DFT results

r2SCAN+U run on Sr₂Mn(BO₃)₂ [C2/m] finished: high-frequency edge of the phonon DOS = 1370 1/cm, highest longitudinal-optic mode frequency at the Brillouin zone centre = 1370 1/cm, DOS-weighted average phonon frequency ωav = 455 1/cm, ΘD from the first moment of the phonon DOS = 872 K, largest frequency gap in the phonon band structure = 241 1/cm, zero-point energy correction = 84.6 meV atom⁻¹
DFT (r2SCAN) run on ErCoC₂ [Amm2] finished: ωp = 2.3 eV, vF,rms = 0.25 ×10⁶ m/s, N(EF) for both spins = 0.36 per eV per atom, electron–phonon mass-enhancement parameter λ = 0.28, electron–phonon transport coupling constant λtr = 0.30, λtr-weighted median phonon energy = 32 meV
r2SCAN+rVV10 run on HfTeSe [C2/m], at 600 K finished: cutoff frequency for 50% of the phonon heat transport = 35 1/cm, cutoff frequency for 90% of the phonon heat transport = 87 1/cm
r2SCAN and HSE06 run on CuZn2WO6 [P1] (remark: signs depend on the cell's orientation) finished: piezoelectric charge coefficient d21 = -11.4 pC/N, piezoelectric charge coefficient d22 = 1.5 pC/N, piezoelectric charge coefficient d23 = 29.3 pC/N, piezoelectric charge coefficient d24 = 18.0 pC/N, piezoelectric charge coefficient d25 = -4.8 pC/N, piezoelectric charge coefficient d26 = -9.4 pC/N